First-principles data

We ran r2SCAN+rVV10 with HSE06 band edges on Fe on the Li site in tetragonal CsLiHgTe₂ in I-4m2 (in the growth that favours it most) (remark: further charges may be stable) and found that its E_form at the VBM (q = +2) is -0.71 eV, its E_form at the VBM (q = +1) is -0.23 eV, its E_form at the VBM (q = 0) is 1.08 eV and its E_form at the VBM (q = -1) is 3.10 eV.